Calculated properties

Q: What does GGA-PBE give for Ga5NP3As (space group Cm)?
A: The mean distance from the Ga site to its first shell of neighbours is 2.301 Å.